First-principles data

When tetragonal Hf0.5Zr0.5O2:Ce (P42/nmc, Ce at 12.5% of cations) (clamped to the polar phase's (001) plane at -2% biaxial strain, in its own lowest orientation, one quasi-random Hf14Zr14Ce4O64 cell) is calculated with r²SCAN+rVV10 (remark: not checked against measurements), the average high-frequency dielectric constant ε∞ is 5.21.
When HfO2 (tetragonal, P42/nmc) with [Sr] = 6.25% of cation sites, compensating [V_O] = 3.12% of O sites and the dopants filling consecutive cation planes normal to the FE-phase b axis one by one (stress-free, Hf30Sr2O62 cell) is calculated with LDA (remark: not checked against measurements; the tetragonal cell is distorted, and is tetragonal only on average), the average high-frequency dielectric constant ε∞ is 5.08.